DFT results

Formula  System  Method  Remark  Br 3d5/2 XPS peak position on a binding-energy scale zeroed at the adsorbate-free surface's vacuum level and calibrated with one measured line [eV]
Cl/Si(100)-(2×1) (1 ML, one Cl per dimer atom)  Br atom (in Br3Hf; bonded to Hf; one of 3 alike) of reacted HfBr4 (split into Br3ClHf (with Cl from the slab, with no bond to the surface) and Br (on Si)), surface concentration Γ = 0.85 nm⁻²  r2SCAN ΔSCF on r2SCAN+rVV10 geometries  its lab check passed, but had no case like this; other products may be lower  75.29